crystal  system  method  remark  result
gas-phase dissociation Hf(NHMe)(OMe)3⁻ → Hf(NHMe)(OMe)2 + OCH3⁻  -  ωB97M-V//ωB97X-D3(BJ)  not checked against measurements; the ion is at best metastable  E_diss at 0 K 2.99 eV
bare (0001)-oriented ruthenium surface  surface Ru atom (bonded to 9 Ru, and to O of the adsorbate; 0.1 Å above the adsorbate-free surface's top heavy atom; one of 5 alike) beside reacted O3 (split into 3 × O (on Ru)), coverage 0.99 × 10¹⁴ cm⁻²  r2SCAN+rVV10  other products may be lower  minimum bond distance r_min(Ru–Ru) 2.57 Å; largest bonded Ru–Ru distance 2.85 Å; Ru–O(ads) bond length 1.98 Å